Ca3SnSe4 [P4/mmm] | HSE | calculated minimum direct energy gap 0.65 eV | calculated Eg (with SOC) 0.59 eV | calculated min. direct gap (incl. SOC) 0.59 eV
KMgInCl4 [No. 11] | r²SCAN+rVV10 | average Bader volume of K 21.3 Å^3 | average Bader volume of Mg 5.8 Å^3 | average Bader volume of In 30.9 Å^3 | average Bader volume of Cl 35.9 Å^3
YMoN3 [No. 26] | r²SCAN shifted to the HSE06 gap | na(589 nm) 3.23 | index of refraction along b at a wavelength of 589 nm 3.38 | index of refraction for c-polarized light (589 nm) 2.95
MgRu6Si5 [No. 71] | r²SCAN | nearest-neighbour Ru–Si distance 2.49 Å | nearest-neighbour Mg–Ru distance 2.59 Å